DFT results

[r²SCAN] GaTaF₆ (R3, no. 146), spin polarization neglected: V/N = 18 A^3/atom
[a fit to the RPA's screening (on r2SCAN's bands)] Ga(SO₄)F (Cm, no. 8): screening parameter μ = 1.43 Å⁻¹
[HSE] SrAgAs (P6₃/mmc, no. 194): magnetization M = 0.0 μB per atom
[r²SCAN] Ca₂TiTcO₆ (P2₁/c, no. 14): calculated minimum direct band gap = 1.16 eV
[HSEsol] Cs2KTlCl6 (Fm-3m): calculated electronic band gap = 3.8 eV
[optB86b-vdW] PdTeI₄ (P2₁/c, no. 14): formation energy = -0.1 eV atom⁻¹
[r2SCAN+U] Be2VF6 (P-1): largest atom-resolved magnetic moment = 2.18 Bohr magnetons, magnetic polarization J = 0.00 T, energy change from FM to the most stable non-FM ordering = -113 meV per magnetic atom
[r²SCAN] Mn4SbTe3 (P63/mmc): largest atom-resolved magnetic moment = 4.27 Bohr magnetons, magnetic polarization J = 0.00 T, Fermi-level spin polarization magnitude = 0.0 %, energy change from FM to the most stable non-FM ordering = -74 meV per magnetic atom
[HSE06+D3] KSn2Cl5 (I4/mcm): V/N = 26 A^3/atom
[GGA-PBE] B2 NiBe: ρ_calc = 6.32 g/cc, cohesive energy (E_coh) = 4.71 eV atom⁻¹, Fermi-level density of states = 0.60 per eV per atom [expt.: density = 6.25 g/cm³ (B2)]
[HSE] KLiS2O7 (P1): calculated minimum direct band gap = 7.67 eV
[HSE] BaC₂O₄F₂ (Ccce, no. 68): calculated minimum direct band gap = 7.59 eV